{"compound": "Ca4 O1 P1 Sb1", "space_group": "I4mm", "method": "r2SCAN meta-GGA", "highest longitudinal-optic (LO) polar mode frequency [1/cm]": 436}
{"compound": "CdCl2-type NiI2", "space_group": "R-3m", "system": "at 600 K", "method": "r²SCAN+U+rVV10", "50% thermal conductivity accumulation frequency [1/cm]": 54, "90% thermal conductivity accumulation frequency [1/cm]": 91}
{"compound": "BaLaBiNiO6", "space_group": "P1", "system": "at 300 K", "method": "r²SCAN+U", "cubic anharmonic force as a percentage of the harmonic force at classical thermal displacements": 17, "four-phonon share of heat-carrying phonon scattering in per cent": 6, "percentage contribution of tunneling to thermal conductivity": 10}
{"compound": "KNO2", "space_group": "Cm", "method": "r2SCAN meta-GGA", "largest longitudinal piezoelectric stress constant [C/m2]": 0.18, "maximum k_t² [%]": 4.5, "largest thin-film piezoelectric coefficient e31,f [C/m2]": 0.29}
{"compound": "N6 Si2 Sr5", "space_group": "C2/c", "system": "at a temperature of 600 K", "method": "r2SCAN meta-GGA", "cubic anharmonic force as a percentage of the harmonic force at classical thermal displacements": 20, "four-phonon share of heat-carrying phonon scattering in per cent": 23, "percentage contribution of tunneling to thermal conductivity": 43}
{"compound": "B2 Mg1 O6 Sn1", "space_group": "R-3", "method": "r2SCAN meta-GGA", "u_rms,∥c(O, 298 K) [Å]": 0.081, "r.m.s. amplitude of thermal vibration of O transverse to the c-axis at T = 298 K [Å]": 0.065}
{"compound": "cadmium beryllium telluride (CdBe4Te5)", "space_group": "I-4m2", "method": "r²SCAN and r²SCAN+rVV10", "maximum Pockels coefficient r_max [pm/V]": 1.36, "largest EO figure of merit n³r [pm/V]": 25.9, "max. EO figure of merit n³r/εr (εr parallel to the field) [pm/V]": 2.86}
{"compound": "CaNi2O4", "space_group": "P2/c", "system": "at 600 K", "method": "r²SCAN+U", "median free path of the heat carriers [nm]": 15, "median heat-carrier speed [km/s]": 4.1, "τ_median of heat-conducting phonons [ps]": 3.6}
{"compound": "Ge1 In4 Sb2 Te1", "space_group": "I-42m", "system": "at a temperature of 600 K", "method": "r²SCAN+rVV10", "median free path of the heat carriers [nm]": 57, "median heat-carrier speed [km/s]": 1.8, "τ_median of heat-conducting phonons [ps]": 32}
{"compound": "Ge1 Sb1 Se1", "space_group": "C2/m", "method": "HSE06 hybrid DFT", "electronic dielectric constant": 12.1, "refractive index n": 3.48, "Δn": 0.695, "R (below Eg)": 0.307, "αel [Å³ per formula unit]": 16.0}
{"compound": "rubidium iron oxide (Rb3FeO3)", "space_group": "C2/m", "method": "r²SCAN+U", "maximum phonon frequency [1/cm]": 643, "maximum ωLO(Γ) [1/cm]": 636, "arithmetic mean of the phonon frequencies [1/cm]": 216, "Debye temperature from the mean lattice vibrational frequency [K]": 414, "largest gap in the phonon spectrum [1/cm]": 66, "zero-point energy [meV per atom]": 40.1}
{"compound": "potassium erbium oxide (KErO2)", "space_group": "R-3m", "system": "at a temperature of 600 K", "method": "r2SCAN meta-GGA", "lattice thermal conductivity (kL) [W m⁻¹ K⁻¹]": 4.6, "lattice thermal conductivity κl in the absence of isotopic disorder [W m⁻¹ K⁻¹]": 4.6, "κL at 100 nm grain size [W m⁻¹ K⁻¹]": 3.7, "lattice thermal diffusivity [mm²/s]": 1.8, "CV per unit volume [MJ/(m³ K)]": 2.56, "heat-capacity-weighted anharmonic linewidth-to-frequency ratio in percent": 4.4}
{"compound": "intermetallic CrGa4", "space_group": "Im-3m", "system": "electrons in the conduction band", "method": "HSE06 + spin-orbit coupling", "S (600 K, doping 1e+18 cm⁻³) [uV/K]": 28, "S (600 K, doping 1e+19 cm⁻³) [uV/K]": 26, "S (600 K, doping 1e+20 cm⁻³) [uV/K]": 8, "S (600 K, doping 1e+21 cm⁻³) [uV/K]": -34}
{"compound": "calcium nickel cobalt oxide (CaNi3CoO8)", "space_group": "R-3m", "method": "r²SCAN+U", "nearest-neighbour Ni–O distance [Å]": 1.86, "nearest-neighbour Co–O distance [Å]": 1.90, "nearest-neighbour Ca–O distance [Å]": 2.38}
{"compound": "tantalum telluride (Ta2Te)", "space_group": "P4/nmm", "method": "r²SCAN+rVV10", "N(EF) with SOC [per eV per atom]": 0.76}
{"compound": "titanium nickel antimonide (Ti3Ni4Sb4)", "space_group": "I-42m", "method": "r2SCAN meta-GGA", "remark": "signs depend on the cell's orientation", "piezoelectric stress coefficient e14 [C/m2]": -0.39, "piezoelectric stress coefficient e36 [C/m2]": -0.40}
{"compound": "rock-salt MnTe", "space_group": "Fm-3m", "system": "at 300 K", "method": "r²SCAN+rVV10", "median free path of the heat carriers [nm]": 11, "median heat-carrier speed [km/s]": 2.1, "τ_median of heat-conducting phonons [ps]": 4.7}
{"compound": "3R beta-copper thiocyanate", "method": "r2SCAN meta-GGA", "remark": "signs depend on the cell's orientation", "second harmonic generation (SHG) coefficient d33 [pm/V]": -31.0, "second harmonic generation (SHG) coefficient d31 [pm/V]": 6.94, "second harmonic generation (SHG) coefficient d22 [pm/V]": -5.54}
{"compound": "AgGaSiS4", "space_group": "I-4", "method": "HSE06 hybrid DFT", "electronic dielectric constant": 5.15, "refractive index n": 2.27, "Δn": 0.018, "R (below Eg)": 0.151, "αel [Å³ per formula unit]": 21.5}
{"compound": "Ag1 O8 Sc1 Se2", "space_group": "C2/m", "method": "r2SCAN meta-GGA", "hull distance [meV per atom]": 12, "cohesive energy [eV atom⁻¹]": 4.21, "density [g/cc]": 4.14}
{"compound": "Cu1 Ga1 S1 Se1", "space_group": "I212121", "system": "at a temperature of 300 K", "method": "r2SCAN meta-GGA", "median free path of the heat carriers [nm]": 160, "median heat-carrier speed [km/s]": 2.5, "τ_median of heat-conducting phonons [ps]": 58}
{"compound": "intermetallic PrPtSn", "space_group": "Pnma", "method": "r2SCAN meta-GGA", "superconducting gap parameter Δ without local 4f moments [meV]": 0.11, "superconducting penetration depth λL (4f moments omitted) [nm]": 71, "superconducting coherence length without 4f magnetic moments [nm]": 580, "γ (with electron-phonon mass enhancement) [mJ/(K² mol of formula units)]": 5.7, "spin-summed Fermi-level DOS [per eV per atom]": 0.54, "plasma frequency [eV]": 3.4}
{"compound": "CdCl2-type nickel(II) chloride", "system": "at a temperature of 600 K", "method": "r²SCAN+U+rVV10", "lattice thermal conductivity κL of an individual 100 nm crystallite along the a axis [W m⁻¹ K⁻¹]": 6.0, "phonon thermal conductivity in the b direction inside one 100 nm grain [W m⁻¹ K⁻¹]": 6.0, "c-axis lattice thermal conductivity of a single 100 nm grain [W m⁻¹ K⁻¹]": 0.53}
{"compound": "strontium titanium vanadium oxide (Sr3TiV2O9)", "space_group": "C2", "method": "r²SCAN+U", "centroid of the Sr-projected phonon DOS [1/cm]": 129, "centroid of the Ti-projected phonon DOS [1/cm]": 316, "centroid of the V-projected phonon DOS [1/cm]": 313, "centroid of the O-projected phonon DOS [1/cm]": 400}
{"compound": "FeHfF6", "space_group": "Immm", "method": "r²SCAN+U", "remark": "has imaginary modes", "largest imaginary phonon frequency [1/cm]": -186, "maximum phonon frequency [1/cm]": 665}
{"compound": "silver cadmium aluminum telluride (AgCd2AlTe4)", "space_group": "I-42m", "method": "r²SCAN+rVV10", "per cent change in a-axis length for a unit-cell volume change of 1 per cent": 0.33, "percentage lattice strain Δc/c at 1% volume dilatation": 0.34}
{"compound": "Ca1 O6 Te1 Ti1", "space_group": "P312", "method": "r2SCAN meta-GGA", "average self-force constant of Ca [N/m]": 101, "average self-force constant of Ti [N/m]": 356, "average self-force constant of Te [N/m]": 750, "average self-force constant of O [N/m]": 233}
{"compound": "shimazakiite-4O (calcium pyroborate)", "system": "at a temperature of 300 K", "method": "r2SCAN meta-GGA", "50% thermal conductivity accumulation frequency [1/cm]": 73, "90% thermal conductivity accumulation frequency [1/cm]": 179}
{"compound": "barium calcium aluminum arsenide (Ba2CaAl2As4)", "space_group": "C2/m", "method": "r²SCAN and r²SCAN+rVV10", "highest longitudinal-optic (LO) polar mode frequency [1/cm]": 388}
{"compound": "CdGaPS", "space_group": "R3m", "system": "at 600 K", "method": "r2SCAN meta-GGA", "lattice thermal conductivity (kL) [W m⁻¹ K⁻¹]": 8.0, "lattice thermal conductivity κl in the absence of isotopic disorder [W m⁻¹ K⁻¹]": 8.2, "κL at 100 nm grain size [W m⁻¹ K⁻¹]": 4.6, "lattice thermal diffusivity [mm²/s]": 4.5, "CV per unit volume [MJ/(m³ K)]": 1.79, "heat-capacity-weighted anharmonic linewidth-to-frequency ratio in percent": 1.8}
{"compound": "InGaAsP", "space_group": "R3m", "method": "r²SCAN+rVV10", "vibrational Helmholtz energy A_vib at 50 K [meV per atom]": 35, "vibrational Helmholtz energy A_vib at 100 K [meV per atom]": 30, "vibrational Helmholtz energy A_vib at 200 K [meV per atom]": 12, "vibrational Helmholtz energy A_vib at 298 K [meV per atom]": -18, "vibrational Helmholtz energy A_vib at 600 K [meV per atom]": -149, "vibrational Helmholtz energy A_vib at 1000 K [meV per atom]": -382}
{"compound": "Ga1 Na1 O4 Si1", "space_group": "P63", "method": "r2SCAN meta-GGA", "remark": "signs depend on the cell's orientation", "electro-optic coefficient r33 [pm/V]": -0.79, "electro-optic coefficient r13 [pm/V]": 0.19, "electro-optic coefficient r41 [pm/V]": -0.11, "electro-optic coefficient r51 [pm/V]": 0.07}